With PET-OMat-S+D3(BJ) (machine-learned potential), we obtain for Ti₂N₂ClBr in Pmm2 a bulk modulus of 47 GPa. Calculations on NbTaAg₂O₆ in R3 with PBE yield a bulk modulus of 138 GPa.